Compound & Space group & System & Method & Remark & Result \\
\hline
rutile TiO2 & P42/mnm & Hg on Ti's site, charge -2, atom: Ti with 6 O at 1.86 to 2.00 Å, 3.0 Å from the defect & HSE06 ΔSCF on r²SCAN geometries & such values missed their lab check, which had only other elements & change in titanium 2p binding energy from its perfect-crystal value -0.42 eV \\
clean Nb(110) & - & ordered monolayer of the carboxylic acid C5H10O2 (R-COOH → RCOO* + ½ H2, R = butyl), coverage 4.34 molecules nm⁻², 1 per surface cell & rev-vdW-DF2 & not checked against measurements & work function of the surface without the monolayer 4.68 eV \\
3C-SiC (space group F-43m) doped with 3.0×10²¹ cm⁻³ Cd occupying 6.25% of the Si sites & - & periodic dopants in charge state q = 0, undoped lattice parameters from r2SCAN, w/o SOC & LAK on r²SCAN geometries & not checked against measurements; its carriers are neither clearly free nor bound; the valence band edge is ill-defined & calculated center energy of the second-lowest minority-spin in-gap band relative to E$_{v}$ 0.76 eV; calculated lowest energy of the second-lowest minority-spin intragap impurity band above the VB edge 0.61 eV; calculated upper edge of the second-lowest minority-channel impurity band within the gap, above the valence-band edge 0.96 eV; filling of the second-lowest spin-minority impurity band within the gap 5 %; Cd share of the second-lowest minority-spin impurity band in the gap 19 %; projected weight on the cadmium dopant's neighbours of the second-lowest minority-spin impurity band in the band gap 41 % \\
α-gallium oxide & - & Ar in an interstitial position (Ar$_{i}$) & DFT-HSE06 & the carriers may be the host's own; a lower state may be missing; a further charge may be stable; this method missed its lab check & minimum stable charge q$_{min}$ 0.00 e \\
hexagonal lanthanum oxide & - & Ni dopant on a La site (Ni$_{La}$), total magnetic moment 2 μB for q = -1 and 1 μB for q = -2, metastable configuration at q = -1 & HISS & it has rearranged away from the named sites; such values missed their lab check & vertical emission energy for radiative electron capture at charge state -1 0.79 eV; vertical optical ionization energy, electron to the conduction band, initial charge state -2 3.32 eV \\
CH$_{3}$CH$_{2}$I(a) → C$_{2}$H$_{5}$(a) + I(a) on Ru(0001) precovered with 1.3 2,4-dimethylpentadienyl/nm² & - & 1.59 nm² cell, dmpd: 2,4-dimethylpentadienyl & rev-vdW-DF2 & this method missed its lab check on clean surfaces' barriers; the clean surface's cell may differ in width; further bonds break past the saddle & coverage-induced shift of the transition-state energy from its clean-surface value, both relative to the gas phase 0.22 eV \\
cubic aluminum phosphide (111) surface & #216 & 19.0 Å slab with stepped termination, surface cell a = 7.74 Å, b = 7.74 Å, γ = 60°, one of its two surfaces, Al site at depth 2.46 Å from the outermost atom & DFT-r2SCAN & may depend on the slab's thickness & Bader effective charge Q 2.12 e; closest Al-P contact 2.372 Å \\
R-3c α-Ga$_{2}$O$_{3}$ with 1.56% Nb_Ga (Nb concentration 6.5×10²⁰ cm⁻³) & - & periodic dopants in charge state q = 0, undoped lattice parameters from r2SCAN, w/o SOC & TASK on r²SCAN geometries & not checked against measurements & calculated majority-spin in-gap impurity band centroid above the valence band edge 4.47 eV; calculated lower edge of the majority-spin in-gap impurity band relative to the VBM 4.47 eV; calculated majority-spin in-gap impurity band maximum above the valence band edge 4.47 eV; fractional occupancy f of the majority-spin impurity band within the gap 99 %; Nb contribution to the majority-spin impurity band in the band gap 81 %; weight on the first coordination shell of Nb of the majority-spin impurity band (IB) within the bandgap 10 % \\
monoclinic hafnium oxide & #14 & complex of an In dopant on a Hf site and a Ta dopant on a Hf site (In$_{Hf}$–Ta$_{Hf}$), charge -1, spin 1/2, about C1 symmetry, nucleus: O with 1 Hf at 2.01 Å, 1 Ta at 2.01 Å and 1 In at 2.24 Å, 2.01 Å from the atom with the most spin & PBEsol on HSE06 geometries & the sign means little, as η is near 1 & nuclear quadrupole coupling constant of ¹⁷O 1.14 MHz \\
β-Si$_{3}$N$_{4}$(0001) surface with 6.0 NH$_{2}$/nm² and 6.0 NH/nm² & - & reaction N-H* + BMe3 → N-BMe2* + CH4 (first ligand exchange), lateral cell size 1.50 nm² & transition-state theory on HSE06-D3(BJ)//r²SCAN+rVV10 & r2SCAN+rVV10 missed its lab check on barriers & decadic logarithm of the unimolecular rate constant (s⁻¹) for reaction of the adsorbed complex at 300 °C 0.6; decadic logarithm of the unimolecular rate constant (s⁻¹) for reaction of the adsorbed complex at 400 °C 2.5 \\
bare monoclinic ZrO2(-111) & - & surface Zr atom (bonded to 6 O, and to Cl of the adsorbate; 1.3 Å below the adsorbate-free surface's top heavy atom; one of 4 alike) beside reacted PCl3 (split into Cl2P (on O and Zr) and Cl (on Zr)), coverage 0.75 per nm² & r²SCAN+rVV10 & other products may be lower & min. Zr-O bond distance 2.05 Å; Zr-O bond length (max) 2.21 Å; bond length between surface Zr and adsorbate Cl 2.65 Å \\
rutile SnO2 & P42/mnm & Ga on Sn's site next to Sb on Sn's site, charge +1, spin 1/2, about Cs symmetry, nucleus: Sb with 6 O at 1.97 to 2.01 Å, part of the defect, 4.88 Å from the atom with the most spin & PBEsol on HSE06 geometries & - & electric quadrupole coupling eQV_zz/h of the antimony-121 nucleus 62.5 MHz; atomic spin population (Voronoi partitioning) 0.000 electrons \\
HfZrO4 & Pc & N on O's site next to Sc on Hf's site, polar orthorhombic phase, Hf and Zr in alternate (001) planes, charge 0, on the O site with 2 Hf at 2.04 to 2.13 Å and 1 Zr at 2.17 Å, atom: O with 1 N at 1.52 Å, 1 Sc at 2.02 Å and 1 Zr at 2.13 Å, 1.5 Å from the defect & DFT-r2SCAN & - & ground-state Bader charge of O -0.93 e; change in O Bader charge relative to the perfect crystal 0.39 e \\
pristine α-Al$_{2}$O$_{3}$(1-102) & - & C atom (in C5H7O2; bonded to O and 2 C; one of 2 alike) of reacted acetylacetone (enol) (split into C5H7O2 (on Al) and H (on O)), adsorbate coverage of 0.82 per nm² & r²SCAN+rVV10 & other products may be lower & C-O bond distance 1.29 Å; d$_{min}$(C–C) 1.39 Å; max. C-C bond distance 1.50 Å; vertical distance above the highest heavy atom of the adsorbate-free surface 2.5 Å \\
amorphous InGaZnO_x (In/Ga/Zn molar ratio 2/1/2) & - & hydroxyl's O at an O vacancy holding two H (charge +2) & HSE06 ΔSCF on r²SCAN geometries & a learned potential made the glass; without the cell's charged background, about 0.2 eV higher per unit of positive charge; some sites aren't minima in HSE06; some sites include a lasting rearrangement of the glass & O 1s XPS binding-energy shift from the element's mean in the defect-free film (7-site average) 1.51 eV; lowest of 7 site-resolved oxygen 1s binding-energy shifts, with the oxygen mean in the defect-free film taken as zero 1.05 eV; O 1s BE shift vs. the defect-free film's O mean (highest of 7 sites) 1.93 eV \\
tetragonal Ti$_{2}$CN & #141 & F in an interstitial position (F$_{i}$), most stable site, F takes a site of N and pushes that atom out, F next to 6 Ti and 2 C and 1 N, one N atom moved from its own site to a site of C, host C displaced off the lattice sites & DFT-r2SCAN & - & closest F-Ti contact 2.12 Å; closest F-C contact 2.40 Å; closest F-N contact 2.75 Å; distance from F to the nearest ideal N lattice site (vacant) 0.36 Å \\